Simulation summary

We ran transition-state theory on HSE06-D3(BJ)//r2SCAN+rVV10 on the reaction NH2(g) + H* → NH3(g) (abstraction by a radical) at a surface C atom on H-covered diamond(111) (0.88 nm² cell) (remark: r2SCAN+rVV10 missed its lab check on barriers) and found that its log10 of the rate in s⁻¹ per unoccupied site for gas-phase reactant at 1 Torr crossing the barrier at 700 °C is 3.6, its log10 of the rate in s⁻¹ per unoccupied site for gas-phase reactant at 1 Torr crossing the barrier at 900 °C is 3.7 and its log10 of the rate in s⁻¹ per unoccupied site for gas-phase reactant at 1 Torr crossing the barrier at 1100 °C is 3.9.
When vacancy-assisted Ge migration in orthorhombic ZrSi2 (zirconium silicide) (Cmcm, no. 63) (on Si's site, paired with a Si vacancy, axes c < a < b) is calculated with optB86b-vdW on r2SCAN geometries (remark: the same calculation in r2SCAN missed its lab check), the Q at fixed vacancy concentration is 1.03 eV.
When a Gd-on-Zr substitution in HfZrO4 (hafnium zirconium oxide) (P21, no. 4) (atomically ordered alloy) is calculated with hybrid DFT (HSE06), the Gd off-site displacement, q = +1 is 0.05 Å.
When the band of the symmetric W-O stretch of O bonded to Ga and W (mixed with the Ga-O stretch of O bonded to Ga and W; one mode per cell) at the reacting site after the step O-H* + O-WF5* → (O)2WF4* + HF (earlier: WF6 binds at O-H and loses F as HF) on amorphous InGaZnO4 surface with 6.9 OH groups per nm² (cell area 1.2 nm²) is calculated with DFT-PBEsol (remark: one small patch, and a learned potential made the glass; the product may have lower forms), the mean bond length ⟨r⟩ of the stretching bonds is 1.822 Å.
When an O atom (bonded to 2 In and 1 Zn at 1.96 to 2.14 Å) in amorphous indium gallium zinc oxide with an atomic ratio of In:Ga:Zn = 2:1:3 (quenched structure 3, no defects) is calculated with DFT (r2SCAN) (remark: such values missed their lab check; a learned potential made the glass), the ¹⁷O quadrupole coupling C_Q (eQV_zz/h) is -3.61 MHz and the EFG asymmetry parameter η is 0.72.
When a Ga atom (bonded to 4 O; to 5 O without the defect; 3.56 Å from the defect) at an O vacancy holding one H (charge -1; as H on metal; the missing O was bonded to 2 Ga and 1 Zn; nearest metals Ga at 1.3 Å, Ga at 1.7 Å, Zn at 2.1 Å, Ga at 3.0 Å and Ga at 3.5 Å) in amorphous In-Ga-Zn oxide (In:Ga:Zn = 1:4:1) is calculated with DFT (r2SCAN) (remark: such values missed their lab check; a learned potential made the glass; metals trap two of the electrons, and in HSE06 such forms are almost never as stable as charge +1), the NQCC C_Q for Ga-71 is 11.6 MHz and the EFG asymmetry parameter η is 0.76.
We ran r2SCAN+rVV10 on the removal of one surface atom as Pd(g) on F-adsorbed Pd(111) (θ = 11.4 F/nm², initially adsorbate-free surface) (0.79 nm² surface cell) (remark: not checked against measurements; a rebuilt layer, which a real surface needn't reach; an upper bound; its electronic state is in doubt; r2SCAN+rVV10's magnetism here may be an artefact) and found that its energy required for removal at the least strongly held site found, any ligands being taken from the surface is 4.80 eV.
We ran r2SCAN molecular dynamics on the N recoil in Si3N4 (β-Si3N4, 3-fold-axis site, 3-coordinated (Si), 182 atoms at 0 K, PKA driven about 3° off a bond line toward the neighbour on it, 3° from the nearest bond, 87° from [0001], 0.1 Å impact parameter on the Si atom 1.7 Å ahead, single MD trajectory, E_R = 51.4 eV) and found that its PKA kinetic energy at t = 2.54 fs is 31.48 eV, its PKA kinetic energy at t = 3.43 fs is 12.08 eV, its PKA kinetic energy at t = 5.1 fs is 1.68 eV, its PKA kinetic energy at t = 7.76 fs is 9.70 eV, its PKA kinetic energy at t = 11.38 fs is 12.11 eV and its PKA kinetic energy at t = 17.53 fs is 10.37 eV.
We ran r2SCAN+rVV10 on the reaction NH3(g) + CH3* → NH2* + CH4(g) (exchange with a surface group; the molecule's H atom bonds to the surface group's C atom, and the rest of the molecule stays on the surface) at a surface Ga atom on Al0.5Ga0.5N(0001) with H covering the rest of the surface (H on three top atoms in four, a neighbouring Ga bears H, 1.02 nm² cell) (remark: not checked against measurements; one random arrangement of the alloy) and found that its adsorption energy prior to reaction (negative values indicate binding) is -2.44 eV, its overall reaction energy ΔE (isolated reactants → isolated products) is -1.12 eV, its pre-desorption reaction energy E_rxn (vs. separated reactants) is -1.50 eV and its desorption energy of the gaseous byproduct is 0.38 eV.
When a C atom (in C2H6Ga; bonded to 3 H and Ga; one of 2 alike) of the adsorbed product of the step O-H* + GaMe3 → O-GaMe2* + CH4 on Si(100)-(2×1), with one OH and one H on each dimer, and every OH on the same side of the row (coverage 0.85 per nm²) is calculated with PBEsol ΔSCF on r2SCAN+rVV10 geometries (remark: its lab check passed, but had no case like this; the surface is metastable, as it has a lower form; the product may have lower forms), the C 1s core ionization energy (relative to the vacuum level of the surface with no adsorbate, calibrated using one experimental peak) is 288.40 eV.
When the gas-phase oxygen transfer Ir(EtCp)(CO) + N2O → IrO(EtCp)(CO) + N2 is calculated with r2SCAN-D4//ωB97X-D3(BJ) (remark: the same calculation in ωB97M-V missed its lab check on transition metals' reaction enthalpies; strong spin-orbit coupling is left out), the H(products) − H(reactants) at 298 K is -219.3 kJ mol⁻¹.
We ran optB88-vdW on rev-vdW-DF2 geometries on an ordered monolayer of the phosphonic acid C18H39O3P (R-PO(OH)2 → RPO3H* + ½ H2, R = octadecyl) on bare W(110) surface (remark: not checked against measurements; a small difference, which magnifies errors) and found that its incremental reaction energy per added molecule (3.54 → 4.04 nm⁻², negative if exothermic) is -5.4 eV and its incremental reaction energy per added molecule (4.04 → 4.72 nm⁻², negative if exothermic) is -5.7 eV.
When transfer of a (CH3)3CN ligand from adsorbed Mo((CH3)3CN)2(N(CH3)2)2 to the Mo(321) surface, giving Mo((CH3)3CN)(N(CH3)2)2* + (CH3)3CN*, with 5.4 Al atoms per nm² already adsorbed (surface cell area 1.67 nm²) is calculated with harmonic transition-state theory on rev-vdW-DF2 (remark: this method missed its lab check on clean surfaces' barriers; may be too fast, as any rise to the separated fragments isn't counted), the log10 k_f(200 °C) in s⁻¹ is 12.9, the log10 k_f(300 °C) in s⁻¹ is 13.1, the log10 k_f(400 °C) in s⁻¹ is 13.1 and the log10 of the reactive sticking probability at 300 °C is 0.0.
When InN (space group P63mc) doped with 2.0×10²¹ cm⁻³ O (6.25% of the N sublattice) (periodic neutral impurities, r2SCAN lattice of the undoped host, spin-orbit coupling neglected) is calculated with LAK on r2SCAN geometries (remark: not checked against measurements), the Fermi velocity relative to that of the undoped band, corrected for supercell zone folding is 1, the spectral weight of the unfolded band at the Fermi surface is 93 %, the contribution of oxygen orbitals to the band on the Fermi surface (FS) is 4.7 % and the band weight on replaced host atom (undoped, at FS) is 3.7 %.
When the band of the rock of CH3 bonded to Si (the 2nd highest in wavenumber of 3 such; 2 modes per cell) at the reacting site before the step O-SiMe3* + TiCl4 → O-TiCl3* + SiMe3Cl (earlier: SiMe3(NMe2) binds at O-H and loses NMe2 as HNMe2) on hydroxylated (0001) surface of α-Al2O3 at a bridging OH coverage of 15.3 nm⁻² (cell area 1.4 nm²) is calculated with DFT-PBEsol (remark: not checked against measurements; rough, from few k-points), the infrared band strength per cell, summed over the two in-plane axes is 430 km/mol.
When the Cl-loss step SiBrCl2* → SiBrCl* + Cl* on the ScSi(010) slab (Sc/Si-terminated, bulk cell edges c < a < b) is calculated with harmonic transition-state theory on r2SCAN+rVV10//rev-vdW-DF2 (remark: the same calculation in rev-vdW-DF2 missed its lab check on barriers; the barrier may be too low, as DFT didn't follow the whole path), the log10 k_f(200 °C) in s⁻¹ is 11.5, the log10 k_f(300 °C) in s⁻¹ is 11.6, the log10 k_f(400 °C) in s⁻¹ is 11.8 and the lg(k_rev/s⁻¹) at 300 °C, site-normalised, unit coverages is 0.5.
When a C atom (bonded to 2 H, C and S) of intact adsorbed HexSH on hydroxylated monoclinic ZrO2(-111) surface (4.5 bridging OH/nm²) (0.75 nm⁻² coverage) is calculated with r2SCAN on r2SCAN+rVV10 geometries (remark: at best metastable, as a reacted form is lower), the ground-state QTAIM charge of C is -0.10 e, the Bader charge on C in the core-hole state, including the charge of the hole is -1.10 e and the Bader electrons gained by the adsorbate upon core-hole creation (overestimates the charge transfer) is 0.14.
We ran r2SCAN+rVV10 on wurtzite ZnO doped with Ce (2.08% of cation sites), charge-compensated by cation vacancies (2.08% of cation sites) (zero stress, single Zn46CeO48 SQS, homogeneous polarization switching via the nonpolar h-BN-like phase) (remark: not checked against measurements) and found that its activation barrier for ferroelectric switching is 110.1 meV per formula unit, its energy difference between the reversed and initial states at fixed dopant positions is -0.1 meV per formula unit and its P_s along c (ΔP/2) is 88.6 μC/cm².
We ran DFT-PBEsol on Ru in place of Sc at the Al3Sc(111) / TaN(0001) (WC-type, Ta-terminated) coincidence interface (interfacial solute density of one atom per 0.87 nm², 1:4 surface cells in coincidence at 0°, TaN side strained by -1.6% and -1.6%) (remark: the same calculation in r2SCAN missed its lab check; an idealized interface, with no sites tried inside the TaN; the conductor would break within itself first) and found that its Rice-Wang change in cleavage work per impurity atom (negative when embrittling), impurity left on the Al3Sc side of the cleaved interface is -0.19 eV.
When a N-on-O substitution complexed with a S-on-O substitution in B4 ZnO (charge -1, C1 symmetry, local vibrational mode: the 2nd highest of 4) is calculated with PBEsol at r2SCAN's lattice (remark: its lab check passed, but had no case like this), the harmonic vibrational frequency is 624 cm-1.
We ran rev-vdW-DF2 on hydrogen loss from adsorbed CH3CH(CH3)OH (CH3CH(CH3)OH* → CH3CH(CH2)OH* + H*) on the Rh(111) slab carrying 1.9 preadsorbed C5H4Me groups per nm² (surface cell area 1.57 nm²) (remark: this method missed its lab check on clean surfaces' barriers; it binds differently on the clean surface; the clean surface's cell may differ in width) and found that its transition-state energy relative to that on the clean surface, both referenced to the gas phase is 0.18 eV.
When cubic BN (F-43m) doped with O on 6.25% of the N sites (5.3×10²¹ cm⁻³) (periodic neutral impurities, r2SCAN lattice of the undoped host, spin-orbit coupling neglected) is calculated with LAK on r2SCAN geometries (remark: the same calculation in HSE06 missed its lab check), the calculated doped-minus-undoped band gap difference using the host-like band edges is 0.004 eV.
We ran LAK on r2SCAN geometries on an O atom (bonded to 2 In and 1 Zn; 3.04 Å from the defect) at an O vacancy (charge +2; the missing O was bonded to 3 In; nearest metals In at 2.3 Å, In at 2.3 Å, In at 2.4 Å, Zn at 3.1 Å and In at 3.6 Å) in a-InZnO (In:Zn = 2:1) (remark: such values missed their lab check; a learned potential made the glass) and found that its ¹⁷O quadrupole coupling C_Q (eQV_zz/h) is 3.99 MHz.
We ran r2SCAN+rVV10 on the reaction As-Se + HCl → As-Cl + H-Se of one molecule with one As-Se bond in As2Se3 in non-crystalline form (at one 2.43 Å bond picked for a low transition state and for a low product, with the attacked As bonded to 3 Se, and the leaving Se to 2 As at an angle of 88° to the bond, in the product) (remark: a learned potential made the glass) and found that its Bader charge on As at the site of attack is 0.77 e, its partial charge (Bader) on the leaving Se is -0.13 e, its Bader charge q of the Cl from the incoming molecule is -0.52 e and its Bader charge q(H) of the transferred atom is 0.00 e.
We ran rev-vdW-DF2 on a single Rh-for-Ti substitution 3.8 Å under the mixed Si–Ti termination of Ti5Si3(0001) (remark: this method missed its lab check on pure metals) and found that its energy to replace one titanium atom with rhodium using the elemental solids as reservoirs is -0.20 eV.
We ran hybrid DFT (HSE06) on an Au-on-Zn substitution in zincblende ZnSe (F-43m, no. 216) (M_tot = 2 μ_B at q = +1, M_tot = 1 μ_B at q = 0) (remark: from an extrapolated curve; such values missed their lab check) and found that its Franck–Condon shift d_FC in charge state +1, from the geometry of charge state 0 is 0.19 eV and its S_HR in charge state +1, from the geometry of charge state 0 is 20.
When the band of the skeletal bend at CH bonded to two C and O (mixed with the rock of CH3 bonded to C; skeletal bend at Hf bonded to two Cl and three O; 2 modes per cell) at the reacting site after the step O-HfCl3* + iPrOH → O-HfCl2(OiPr)* + HCl (earlier: HfCl4 binds at O-H and loses Cl as HCl) on low-cristobalite SiO2(101) (single-silanol coverage: 4.9 nm⁻²) (cell area 1.6 nm²) is calculated with DFT-PBEsol (remark: not checked against measurements; another conformer than in r2SCAN+rVV10; the product may have lower forms; rough, from few k-points), the infrared band strength per cell, summed over the two in-plane axes is 18 km/mol.
We ran B2GP-PLYP-D3(BJ)//ωB97X-D3(BJ) on the gas-phase dissociative ionization e⁻ + TeH(NHtBu) → TeH + NHtBu⁺ (rearranged) + 2 e⁻ (remark: not checked against measurements) and found that its 0 K thermochemical limit for the reaction is 6.86 eV.
When the reaction Al* + 3 F* + 2 NMe3(g) → Al vacancy + AlF3(NMe3)2(g) at a top Al atom (originally bonded to 6 F) on (01-12) surface of α-AlF3 at its hexacoordinate site (1.92 nm² surface cell) is calculated with rev-vdW-DF2//r2SCAN+rVV10 (remark: not checked against measurements), the overall reaction energy per removed atom is 2.01 eV.
When atomic hydrogen incorporated interstitially just below the Al-terminated (110) facet of Al3Ti (most favorable subsurface site in the top 2.15 Å for the most weakly adsorbed atom at a coverage of 10.0 H atoms per nm² (7 per supercell), the rest left on the surface) is calculated with rev-vdW-DF2, the greatest distance moved by a host atom under the combined influence of the cell's H atoms is 0.30 Å and the energy needed to deform the host lattice to accommodate all H atoms in the cell is 0.61 eV.
We ran DFT-PBEsol on a periodic stack of TiO2 and SnO2 (100) layers sharing one rutile lattice (space group P2, 7 then 1 cation planes repeated, stress-free, crystal axes of the rutile prototype) (remark: the same calculation in PBEsol on the r2SCAN+rVV10 structure missed its lab check; the rutile cell can't hold a distortion that may lower it) and found that its clamped-ion permittivity ε_∞,a is 6.69, its high-frequency dielectric constant along b is 6.84 and its high-frequency dielectric constant along c is 8.03.
When an In atom (bonded to 5 O at 2.04 to 2.30 Å) in amorphous In-Ga-Zn oxide (In:Ga:Zn = 2:1:2) (defect-free, quenched sample 5) is calculated with DFT (r2SCAN) (remark: such values missed their lab check, which had only other elements; a learned potential made the glass; the sign means little, as η is near 1), the quadrupole coupling constant C_Q of ¹¹⁵In is -246 MHz and the EFG asymmetry parameter η is 0.93.